* surface reaction TiF4(ads) + H(ads) → TiF3(ads) + HF(ads) on Si-terminated C49 TiSi2(021) (a < c < b setting): r2SCAN+rVV10//rev-vdW-DF2 (remark: the same calculation in rev-vdW-DF2 missed its lab check; only an estimate, as no saddle converged) activation energy E_a (reference: reactants adsorbed separately) 1.84 eV